Simulation summary

With r2SCAN+rVV10, we obtain for the reaction O-[C3H9Si]* + ZrCl4 → O-ZrCl3* + [C3H9Si]Cl at a full inhibitor layer of (dimethylamino)trimethylsilane (bound by SiMe3(NMe2) + H* → SiC3H9* + C2H7N; 2.8 per nm²), less one molecule per cell, on amorphous SiO2 with 4.1 OH per nm² (1.45 nm² cell) (remark: one patch of a glass that a learned potential made; the slab has a lower form) a Bader charge on the reacting O atom in the transition state of -1.57 e, a Bader charge on the reacting Si atom in the transition state of 2.84 e, a Bader charge on the reacting Zr atom in the transition state of 2.51 e and a Bader charge on the reacting Cl atom in the transition state of -0.65 e.

Calculations on the reaction Hf(NEtMe)4 → Hf(NEtMe)3* + NEtMe* (Hf(NEtMe)4 = tetrakis(ethylmethylamido)hafnium) on clean amorphous HfO2 (supercell area of 1.19 nm²) with r2SCAN+rVV10 (remark: crowded by its periodic images; one patch of a glass that a learned potential made) yield a Bader charge on the reacting O atom in the transition state of -1.33 e and a Bader charge on the reacting N atom in the transition state of -1.22 e.

With r2SCAN+rVV10, we obtain for the reaction O-H* + O-GaMe2* → (O)2GaMe* + CH4 (later ligand exchange; following O-H* + GaMe3 → O-GaMe2* + CH4; the grafted Ga is bonded to one O and one OH of the surface) on hydroxylated α-Al2O3(0001), with 15.3 bridging OH per nm² (1.37 nm² cell) a Bader charge on the reacting O atom in the transition state of -1.57 e, a Bader charge on the reacting H atom in the transition state of 0.38 e, a Bader charge on the reacting Ga atom in the transition state of 1.71 e and a Bader charge on the reacting C atom in the transition state of -0.39 e.